According to r2SCAN+rVV10, cubic Mn₂CoAl [F4̄3m, #216] (+3% biaxial strain in the (110) plane, other dimensions held) (remark: doubtful: the run may have ended in a false, metastable or unconverged electronic or spin state) has a highest spin moment of any atom of 3.704 μ_B.